First-principles data

DFT-r2SCAN predicts that a (001) film of RuInO4 (approximately 8 Å thick, indexed in the unit cell of the ordered structure) (remark: not the ground state; doubtful) has an E_vac − E_CBM of 5.46 eV. DFT-HSE06 predicts that the MgPb3S2Se2 (10-10) surface [R-3m] (film thickness 4.7 Å) has a computed band gap Eg of 2.27 eV. DFT (LDA) predicts that Y2OS2 [P21/c] (remark: doubtful: it includes the strain energy of another functional's geometry) has a ΔHf of -2.92 eV/atom. DFT-r2SCAN gives the YIrZn (100) surface [Cmcm] (film thickness 4.1 Å) a surface energy σ of 1.44 J/m².